DFT results

With r²SCAN, we obtain for Cr on the Ti site in anatase titania [I4<sub>1</sub>/amd] (lowest-energy configuration for each charge state) (remark: not checked against measurements) a relaxation volume (charge -1, Fermi level at the valence band top) of -1.1 Å³ and a relaxation volume (charge -1, Fermi level at the conduction band bottom) of -0.5 Å³.
With ωB97M-V//ωB97X-D3(BJ), we obtain for gas-phase Fe(C<sub>2</sub>H<sub>4</sub>)(CO)<sub>3</sub> fragmentation yielding Fe(CO)<sub>3</sub> and C<sub>2</sub>H<sub>4</sub> (remark: not checked against measurements; a ground state's spin is unsure) a bond dissociation energy at 0 K of 1.12 eV.
With transition-state theory on optB88-vdW//r2SCAN+rVV10, we obtain for bis(ethylcyclopentadienyl)ruthenium adsorbed on a full inhibitor layer of trimethoxy(propyl)silane (bound by Si(nPr)(OMe)3 → SiC5H13O2* + CH2O* + ½ H2; 2.0 per nm²), less one molecule per cell, on clean Mo(110) (surface cell area 1.54 nm²) (remark: not checked against measurements; with estimated vibrations) a Arrhenius activation energy of molecular desorption (250 °C) of 2.05 eV, a log10 of the rate constant of molecular desorption in s⁻¹ (150 °C) of -6.0, a log10 of the rate constant of molecular desorption in s⁻¹ (250 °C) of -1.3 and a log10 of the rate constant of molecular desorption in s⁻¹ (350 °C) of 1.8.
Calculations on the gas-phase reaction GaCl3(NMe3) → GaCl3 + NMe3 with a collision-limit estimate on PBE0-D3(BJ) (remark: not checked against measurements) yield a log10 of an upper bound on the high-pressure rate constant in s⁻¹ (200 °C) of 1.6, a log10 of an upper bound on the high-pressure rate constant in s⁻¹ (300 °C) of 4.6 and a log10 of an upper bound on the high-pressure rate constant in s⁻¹ (400 °C) of 6.6.
Calculations on antisite disorder in Al<sub>3</sub>Nb (niobium trialuminide) [I4/mmm] (D0₂₂-type, degree of long-range order 0.00 on a scale from 0 (random) to 1 (ordered), no phonons, directionally averaged) with r2SCAN + Kubo-Greenwood on PBEsol geometries (remark: not checked against measurements; a cell changed shape, which a film might not allow) yield a residual resistivity of 132 μΩ cm.
Calculations on the gas-phase dissociative electron attachment e⁻ + MgCl(OiPr) → MgCl⁻ + OiPr with r2SCAN-D4//ωB97X-D3(BJ) (remark: not checked against measurements) yield a thermochemical threshold energy at 0 K of 2.46 eV.
Calculations on an In atom (neighbours O at 2.05, 2.07, 2.21 and 2.46 Å; nearest metal Ga at 3.00 Å; 3.46 Å from the defect) with the most spin in its sphere at an O vacancy holding one H (charge 0; as H on metal; the missing O was bonded to 1 In and 2 Ga; nearest metals Ga at 1.9 Å, Ga at 1.9 Å, Zn at 3.0 Å, Ga at 3.1 Å and Ga at 3.2 Å) in amorphous 1:2:1 indium-gallium-zinc oxide with r²SCAN (remark: a learned potential made the glass; this form is never the stable one in HSE06) yield a net s spin on the atom (in its PAW sphere) of 0.163 electrons, a net p spin on the atom (in its PAW sphere) of 0.082 electrons and a net d spin on the atom (in its PAW sphere) of -0.001 electrons.
Calculations on O⁻ formation from gaseous SiOFBr by electron-induced ion-pair dissociation, leaving SiFBr⁺ with B2GP-PLYP-D3(BJ)//ωB97X-D3(BJ) (remark: not checked against measurements) yield a thermochemical threshold energy at 0 K of 13.78 eV.
With LAK on r2SCAN geometries, we obtain for W-doped In<sub>2</sub>O<sub>3</sub> (Ia-3, 9.5×10²⁰ cm⁻³, 3.12% of In sites substituted) (dopants: neutral and periodic, site neighbors: 6 O, lattice: undoped r2SCAN, site symmetry: 2, SOC: off) (remark: not checked against measurements; another form is close in energy, and other methods may prefer it) a magnetic moment per dopant of 1.97 μB, a magnetic moment on W of 1.51 μB and a magnetic moment on W's neighbors of 0.04 μB.
With r2SCAN ΔSCF on r2SCAN+rVV10 geometries, we obtain for a C atom (bonded to 3 H and C; one of 2 alike) of intact adsorbed acetylacetone (enol) on hydroxylated monoclinic ZrO<sub>2</sub>(-111) surface (4.5 bridging OH/nm²) (0.75 nm⁻² coverage) (remark: not checked against measurements; at best metastable, as a reacted form is lower; a bond of the surface opens) a core-level C 1s binding-energy shift (relative to C bonded to 3 H and C in gaseous Hacac, 1.50 Å from its heavy neighbour) of -1.13 eV, an initial-state part of the C 1s shift (relative to C bonded to 3 H and C in gaseous Hacac, 1.50 Å from its heavy neighbour) of -0.03 eV and a final-state (screening) part of the C 1s shift (relative to C bonded to 3 H and C in gaseous Hacac, 1.50 Å from its heavy neighbour) of -1.10 eV.
With r2SCAN-D4//ωB97X-D3(BJ), we obtain for gaseous SnMe3(OCH2CF3) (name: trimethyl(2,2,2-trifluoroethoxo)tin) (remark: not checked against measurements) a vertical ionization energy of 8.99 eV and an adiabatic ionization energy of 8.57 eV.
Calculations on the reaction 2 SiC4H11O3* → SiC4H10O3* + C4H10 + SiH2O3* at a full inhibitor layer of butyltrihydroxysilane (bound by Si(nBu)(OH)3 → SiC4H11O3* + ½ H2; 5.4 per nm²) on bare W(110) (1.48 nm² cell) with transition-state theory on r2SCAN+rVV10 (remark: this method missed its lab check on layers' densities and losses; other bonds change too; the products may lie far above their lowest places) yield a log10 of the reverse rate constant in s⁻¹ (250 °C) of -10.3.
With ωB97M-V/SMD//B3LYP-D4 with 12 explicit outer waters, we obtain for [WO(O<sub>2</sub>)(OH)<sub>2</sub>(H<sub>2</sub>O)<sub>2</sub>](aq) (pentagonal bipyramidal, singlet, ligand bound by 2 O; ligand, in any protonation state: peroxide) a total intrinsic atomic orbital charge on the outer waters of 0.19 e.
With ωB97M(2)//PBE0-D3(BJ), we obtain for the gas-phase reaction SiI2(CH3)2 → SiI2CH3 + CH3 (remark: not checked against measurements) a reaction enthalpy at 298 K of 377.3 kJ/mol.
With r2SCAN+rVV10, we obtain for a surface O atom (bonded to Si, and to Hf of the adsorbate; 0.2 Å above the adsorbate-free surface's top heavy atom) beside the adsorbed product of the step O-Hf(MeCp)2(OMe)* + H2S → O-Hf(MeCp)2(SH)* + MeOH (earlier: Hf(MeCp)2Me(OMe) binds at O-H and loses Me as CH4) on α-cristobalite SiO2(101) with 4.9 single silanols per nm² (coverage 0.61 per nm²) (remark: the product may have lower forms) a bond length O-Si of 1.60 Å and a bond length O-Hf (to the adsorbate) of 1.99 Å.
With RPBE, we obtain for Si at the (10-11)[1-210] symmetric tilt grain boundary of hcp Ru (0.66 nm² per solute atom) (remark: the same calculation in r2SCAN missed its lab check) a segregation energy from a substitutional site in bulk Ru (negative if bound) (most stable site) of -0.78 eV.
With r2SCAN+rVV10, we obtain for a vacuum-separated HfO<sub>2</sub> (111) slab containing 5 cation layers and constructed from the monoclinic structure (space group P21/c) (surface substitution 3 O → 2 N, coverage 1 per 49 Å² on each side) (remark: not checked against measurements; the k-mesh can miss a band edge) an ionisation energy (mean of both faces) of 6.17 eV, an electron affinity (mean of both faces) of 2.31 eV and a calculated band gap (counting any surface states) of 3.86 eV.
With rev-vdW-DF2//r2SCAN+rVV10, we obtain for the etch step (*Ge)GeCl3 + *Ge-Cl → *Ge-*Ge + GeCl4(g), where the two that stay were already bonded before the step (GeCl4 leaving, with a neighbour's Cl; once the site has reacted with 2 HCl) on Ge(100)-(2×1), with one Cl on each dimer atom (1.28 nm² cell) (remark: r2SCAN+rVV10 missed its lab check on barriers; includes the strain of a crowded layer) an activation barrier of 0.97 eV and a reverse barrier (from the adsorbed products) of 0.41 eV.
With rev-vdW-DF2, we obtain for the band of the bend of OH bonded to Al (mixed with the antisymmetric Al-O stretch of OH bonded to three Al; bend of OH bonded to three Al; 7 modes per cell) on hydroxylated α-Al<sub>2</sub>O<sub>3</sub>(0001) surface with 5.1 terminal and 5.1 bridging OH groups per nm² (1.4 nm² surface cell) (remark: such values missed their lab check in r2SCAN+rVV10) a harmonic wavenumber (intensity-weighted mean) of 672 cm-1.
Calculations on Sc-doped polar orthorhombic ZrO<sub>2</sub> (Pca2₁) with Sc on 6.25% of cation sites and charge-compensating vacancies on 1.56% of O sites ((111)-oriented film at +2% epitaxial strain, biaxial, one Zr<sub>30</sub>Sc<sub>2</sub>O<sub>63</sub> special quasirandom structure, uniform switching in which polar layers become spacers and vice versa) with r²SCAN (remark: not checked against measurements) yield a switching barrier of 16.9 meV per formula unit, an energy of the reversed state relative to the start, with the dopants left in place of 4.5 meV per formula unit and a spontaneous polarization (half the charge switched along c) of 40.1 μC/cm².
Calculations on Ca-doped polar orthorhombic Hf<sub>0.5</sub>Zr<sub>0.5</sub>O<sub>2</sub> (Pca2₁) with Ca on 3.12% of cation sites and charge-compensating vacancies on 1.56% of O sites ((001)-oriented film at 0% epitaxial strain, biaxial, one Zr<sub>16</sub>Hf<sub>15</sub>CaO<sub>63</sub> special quasirandom structure, uniform switching in which polar layers become spacers and vice versa) with r2SCAN+rVV10 yield a mean travel of the anions relative to the cations of 0.539 Å and an effective charge of an anion over its travel of -1.97 e.
With one-shot HSE06 on r2SCAN+rVV10 orbitals and geometries, we obtain for a (0001) slab in vacuum with 10 cation layers cleaved from bulk wurtzite GaN (space group P6_3mc) (2×2 periodicity, ion pairs adsorbed at 3 per 35 Å², OH⁻ on the positive side and H⁺ on the negative side) (remark: not checked against measurements; sensitive to the arrangement of H; the k-mesh can miss a band edge) an electron affinity (from the bulk band edge, polarization's positive face) of 4.56 eV and an electron affinity (from the bulk band edge, polarization's negative face) of 1.48 eV.
Calculations on a vacuum-separated Hf<sub>0.5</sub>Zr<sub>0.5</sub>O<sub>2</sub> (100) slab containing 6 cation layers and constructed from the monoclinic structure (space group P21/c) (interleaved Hf and Zr planes, both faces modified with 2 NH-for-O replacement(s) each per 27 Å² cell) with r2SCAN+rVV10 (remark: not checked against measurements) yield a mean bond length in cation layer 1 (counted from the surface, mean of both faces) of 2.119 Å, a mean bond length in cation layer 2 (counted from the surface, mean of both faces) of 2.140 Å and a mean bond length in cation layer 3 (counted from the surface, mean of both faces) of 2.136 Å.
Calculations on an O atom (bonded to 1 In, 1 Ga and 1 Zn at 1.84 to 2.15 Å) in amorphous 2:1:1 indium-gallium-zinc oxide (pristine, quenched model 4) with LAK on r2SCAN geometries (remark: such values missed their lab check; a learned potential made the glass) yield a quadrupole coupling C_Q of ¹⁷O of 4.73 MHz.
With ωB97M-V//r2SCAN+rVV10, we obtain for the reaction N-H* + SiH3(NSi2H6) → N-SiH2(NSi2H6)* + H2 (first ligand exchange) on β-Si3N4(0001) with 6.0 NH2 and 6.0 NH per nm² (1.50 nm² cell) (remark: not checked against measurements; includes a rearrangement after desorption) a desorption energy of the gaseous product of -0.05 eV.
Calculations on the reaction TaBr5(g) + 9 SiH3Cl(g) → TaSi2(s) + 5/2 SiBr2(g) + 9/2 SiCl2(g) + 27/2 H2(g) with ωB97M(2) with measured sublimation enthalpies and rev-vdW-DF2's formation energy of the solid (remark: the same calculation in ωB97M-V missed its lab check) yield a reaction enthalpy at 298 K of 8.44 eV.
With harmonic transition-state theory on optB88-vdW//rev-vdW-DF2, we obtain for the elementary step Al(CH<sub>3</sub>CH(CH<sub>2</sub>)CH<sub>3</sub>)F* → CH<sub>3</sub>CH(CH<sub>2</sub>)CH<sub>3</sub>* + AlF* on Al<sub>3</sub>Ta(110) (Al termination) (remark: the same calculation in rev-vdW-DF2 missed its lab check on barriers; the saddle has no imaginary mode on a rigid slab) a log10 of the forward rate constant in s⁻¹ (200 °C) of 4.2, a log10 of the forward rate constant in s⁻¹ (300 °C) of 5.8, a log10 of the forward rate constant in s⁻¹ (400 °C) of 6.9 and a log10 of the backward rate constant in s⁻¹ (300 °C, per site at unit coverages) of 11.7.
With r2SCAN+rVV10, we obtain for tetragonal (P42/nmc) Hf0.5Zr0.5O2 with La on 6.25% of the cation sites and compensating vacancies on 1.56% of the O sites (clamped to the polar phase's (001) plane at -2% biaxial strain, in its own lowest orientation, one quasi-random Hf15Zr15La2O63 cell) a mean Bader charge of La of 2.14 e, a mean Bader charge of Hf of 2.73 e, a mean Bader charge of Zr of 2.69 e and a mean Bader charge of O of -1.36 e.
Calculations on the gas-phase protolysis Rh(C2H4)2Cp + HCl → Rh(C2H4)2Cl + CpH with ωB97X-D3(BJ) yield a Rh-C distance (reacting bond in the first reactant) of 2.20 Å, a Rh-C Mayer bond order (reacting bond in the first reactant) of 1.83, a Hirshfeld charge on the Rh in the first reactant of 0.37 e, a H-Cl distance (reacting bond in the second reactant) of 1.28 Å and a H-Cl Mayer bond order (reacting bond in the second reactant) of 0.99.
Calculations on magnesium- and vanadium-codoped wurtzite AlN, with 8.33% and 4.17% of cation sites occupied, respectively (σ = 0, single SQS configuration, Al<sub>42</sub>Mg<sub>4</sub>V<sub>2</sub>N<sub>48</sub>) with r2SCAN+rVV10 yield an effective coordination number of N of 3.9 and a mean bond length of N of 1.893 Å.
Calculations on an O atom (bonded to 2 Si at 1.70 to 1.74 Å and 1 Hf at 2.27 Å; 3.7 Å from the defect's centre; 0.1 Å into the amorphous HfO2 from the interface) at an O vacancy (charge +2; 3.1 Å into the amorphous SiO2 from the interface) in a stack of amorphous HfO<sub>2</sub> film on amorphous SiO<sub>2</sub> with HSE (remark: one small model of the interface; includes a wider rearrangement of the stack) yield an intrinsic-atomic-orbital (IAO) charge of O (ground state) of -0.88 e.
Calculations on gaseous CuHCl (name: chlorohydridocopper) with binary-encounter-Bethe (BEB) theory on Hartree-Fock orbitals with an ωB97M-V threshold (remark: not checked against measurements; Hartree-Fock's electronic state may differ from DFT's) yield a total electron-impact ionization cross section at 100 eV of 6.82 Å², a total electron-impact ionization cross section at 200 eV of 5.51 Å², a total electron-impact ionization cross section at 500 eV of 3.42 Å² and a total electron-impact ionization cross section at 1000 eV of 2.16 Å².